Calculated properties

Ta10PdPt (C2/m); OFR2 (remark: doubtful: it includes the strain energy of another functional's geometry); mixing enthalpy with respect to Cmmm Ta5Pd and Cmmm Ta5Pt: -1.537 meV atom⁻¹